| crystal | symmetry | method | remark | result |
|---|---|---|---|---|
| Pb2Mn2Yb | I4/mmm | GGA-PBEsol | not the ground state; 4f moments left out | largest single-site spin moment (m_max) 2.763 Bohr magnetons |
| C5H9Br4Hg2NO2 | P1 | Hartree-Fock | - | calculated direct gap E_g,dir 11.17 eV |